{"compound": "HfO₂:Sn (6.25 cat%) in the monoclinic P21/c phase", "system": "clamped to the polar phase's (111) plane at +2% biaxial strain, in its own lowest orientation, one quasi-random Hf30Sn2O64 cell", "method": "r2SCAN+rVV10", "mass per unit volume [g/cm^3]": 10.350, "effective phonon frequency of the polar modes [cm⁻¹]": 340}
{"compound": "wurtzite AlN with Sb on 8.33% of the cation sites", "system": "stress-free, one quasi-random Al44Sb4N48 cell", "method": "r2SCAN+rVV10", "mass per unit volume [g/cm^3]": 3.731, "effective polar-mode frequency perpendicular to the c-axis [cm⁻¹]": 580, "effective polar optical phonon frequency parallel to the c axis [cm⁻¹]": 522}
{"compound": "polar o-ZrO₂ co-doped on the cation sublattice with Ca (3.12%) and Ta (6.25%)", "system": "stress-free, one quasi-random Zr29Ta2CaO64 cell", "method": "r2SCAN+rVV10", "mass per unit volume [g/cm^3]": 6.242, "effective phonon frequency of the polar modes [cm⁻¹]": 304}
{"compound": "wurtzite AlN with Gd on 41.7% of the cation sites", "system": "stress-free, one quasi-random Al28Gd20N48 cell", "method": "r2SCAN+rVV10", "mass per unit volume [g/cm^3]": 5.906, "effective polar-mode frequency perpendicular to the c-axis [cm⁻¹]": 489, "effective polar optical phonon frequency parallel to the c axis [cm⁻¹]": 427}
{"compound": "wurtzite AlN with Gd on 33.3% of the cation sites", "system": "(0001) film at 0% biaxial strain, one quasi-random Al32Gd16N48 cell", "method": "r2SCAN+rVV10", "mass per unit volume [g/cm^3]": 5.510, "effective polar-mode frequency perpendicular to the c-axis [cm⁻¹]": 525, "effective polar optical phonon frequency parallel to the c axis [cm⁻¹]": 442}
{"compound": "tetragonal (P42/nmc) ZrO₂ supercell with 12.5 La atoms per 100 cation sites and 3.12 compensating vacancies per 100 O sites, with the dopants filling consecutive cation planes stacked along [001] of the polar phase", "system": "stress-free, Zr28La4O62 cell", "method": "r2SCAN+rVV10", "remark": "the tetragonal cell is distorted, and is tetragonal only on average", "mass per unit volume [g/cm^3]": 6.103, "effective phonon frequency of the polar modes [cm⁻¹]": 247}
{"compound": "wz-ZnS with a cation-site Ca concentration of 16.7%", "system": "stress-free, one quasi-random Zn40Ca8S48 cell", "method": "r2SCAN+rVV10", "mass per unit volume [g/cm^3]": 3.716, "effective polar-mode frequency perpendicular to the c-axis [cm⁻¹]": 266, "effective polar optical phonon frequency parallel to the c axis [cm⁻¹]": 239}
{"compound": "w-AlN with 25% B on the cation sublattice, ordered as complete columns parallel to c", "system": "stress-free, Al36B12N48 cell", "method": "r2SCAN+rVV10", "mass per unit volume [g/cm^3]": 3.355, "effective polar-mode frequency perpendicular to the c-axis [cm⁻¹]": 668, "effective polar optical phonon frequency parallel to the c axis [cm⁻¹]": 645}
{"compound": "wz-ZnO with a cation-site Mg concentration of 66.7%", "system": "stress-free, one quasi-random Mg32Zn16O48 cell", "method": "r2SCAN+rVV10", "mass per unit volume [g/cm^3]": 3.826, "effective polar-mode frequency perpendicular to the c-axis [cm⁻¹]": 486, "effective polar optical phonon frequency parallel to the c axis [cm⁻¹]": 431}
{"compound": "tantalum carbide (TaC)", "space_group": "Fm3̄m", "system": "random distribution of carbon vacancies, 2.9 per 100 lattice sites, or 6% of the C sites", "method": "GGA-PBEsol", "mass per unit volume [g/cm^3]": 14.6, "relative volume difference from the pristine crystal with the same number of sites (uncertain by 0.5 percentage points or more) [%]": -0.4}
{"compound": "solid Zr(C5H4tBu)2Cl2", "system": "molecular crystal, space group P21, 2 formula units per primitive cell, hypothetical packing copied from the Ti analogue", "method": "rev-vdW-DF2", "volumetric mass density [g/cm^3]": 1.506, "length of the crystallographic unique axis [angstrom]": 12.834}
{"compound": "zirconium trialuminide (Al₃Zr)", "space_group": "I4/mmm", "system": "random distribution of aluminum vacancies, D023 structure, 12.0 per 100 lattice sites, or 16% of the Al sites", "method": "GGA-PBEsol", "remark": "a cell changed shape, which a film might not allow; not fully relaxed", "mass per unit volume [g/cm^3]": 3.99, "relative volume difference from the pristine crystal with the same number of sites (uncertain by 0.5 percentage points or more) [%]": -3.0}
{"compound": "monoclinic (P21/c) ZrO2 with Al on 6.25% of the cation sites and compensating vacancies on 1.56% of the O sites", "system": "stress-free, one quasi-random Zr30Al2O63 cell", "method": "r2SCAN+rVV10", "mass per unit volume [g/cm^3]": 5.660, "effective phonon frequency of the polar modes [cm⁻¹]": 351}
{"compound": "polar orthorhombic (Pca21) HfO2 with Ta on 12.5% of the cation sites and compensating vacancies on 3.12% of the cation sites", "system": "stress-free, one quasi-random Hf27Ta4O64 cell", "method": "r2SCAN+rVV10", "mass per unit volume [g/cm^3]": 10.399, "effective phonon frequency of the polar modes [cm⁻¹]": 302}
{"compound": "hafnium nitride (HfN)", "space_group": "Fm3̄m", "system": "random distribution of nitrogen vacancies, 5.8 per 100 lattice sites, or 12% of the N sites", "method": "GGA-PBEsol", "mass per unit volume [g/cm^3]": 14.0, "relative volume difference from the pristine crystal with the same number of sites (uncertain by 0.5 percentage points or more) [%]": -0.2}
{"compound": "CoAl (amorphous)", "system": "melt-quenched, begun with parallel moments", "method": "GGA-PBEsol", "remark": "a learned potential made the glass", "gravimetric density [g/cm^3]": 5.88, "volume change from the Pm-3m crystal with as many atoms (uncertain by 0.5 points or more) [%]": 8.2}
{"compound": "intermetallic IrAl", "space_group": "Pm3̄m", "system": "random distribution of aluminum vacancies, 2.8 per 100 lattice sites, or 6% of the Al sites", "method": "GGA-PBEsol", "mass per unit volume [g/cm^3]": 13.7, "relative volume difference from the pristine crystal with the same number of sites (uncertain by 0.5 percentage points or more) [%]": -1.5}
{"compound": "Pca2₁ HfO₂ with 6.25% Ca on cation sites, compensated by vacancies on 3.12% of O sites", "system": "(001) film at +2% biaxial strain, one quasi-random Hf30Ca2O62 cell", "method": "r2SCAN+rVV10", "mass per unit volume [g/cm^3]": 9.692, "effective phonon frequency of the polar modes [cm⁻¹]": 281}
{"compound": "WSi2", "space_group": "I4/mmm", "system": "randomly placed interstitial H atoms, 3.2 per 100 lattice sites", "method": "GGA-PBEsol", "mass per unit volume [g/cm^3]": 9.88, "relative volume difference from the pristine crystal with the same number of sites (uncertain by 0.5 percentage points or more) [%]": 0.8}
{"compound": "monoclinic (P21/c) ZrO2 with Sr on 6.25% of the cation sites and compensating vacancies on 3.12% of the O sites", "system": "clamped to the polar phase's (001) plane at 0% biaxial strain, in its own lowest orientation, one quasi-random Zr30Sr2O62 cell", "method": "r2SCAN+rVV10", "mass per unit volume [g/cm^3]": 5.739, "effective phonon frequency of the polar modes [cm⁻¹]": 336}
{"compound": "m-Hf₀.₅Zr₀.₅O₂ (space group P21/c) with substitutional Gd at 6.25% and Ga at 6.25% of cation sites plus charge-compensating vacancies at 3.12% of O sites", "system": "stress-free, one quasi-random Hf14Zr14Gd2Ga2O62 cell", "method": "r2SCAN+rVV10", "mass per unit volume [g/cm^3]": 7.786, "effective phonon frequency of the polar modes [cm⁻¹]": 322}
{"compound": "tetragonal HfO₂ (P42/nmc) with Zr on 75% of cation sites in a layer-by-layer filling of adjacent cation planes normal to the polar phase's b axis", "system": "stress-free, Zr24Hf8O64 cell", "method": "r2SCAN+rVV10", "mass per unit volume [g/cm^3]": 7.206, "effective phonon frequency of the polar modes [cm⁻¹]": 193}
{"compound": "solid Al(acac)3", "system": "molecular crystal, space group P21/c, 4 formula units per primitive cell", "method": "rev-vdW-DF2", "volumetric mass density [g/cm^3]": 1.357, "length of the crystallographic unique axis [angstrom]": 7.391, "frequency of the lowest optical mode at the Γ point [cm⁻¹]": 6}
{"compound": "B and Lu co-doped wurtzite AlN (8.33% and 8.33% of cation sites, respectively)", "system": "stress-free, one quasi-random Al40B4Lu4N48 cell", "method": "r2SCAN+rVV10", "mass per unit volume [g/cm^3]": 4.140, "effective polar-mode frequency perpendicular to the c-axis [cm⁻¹]": 624, "effective polar optical phonon frequency parallel to the c axis [cm⁻¹]": 575}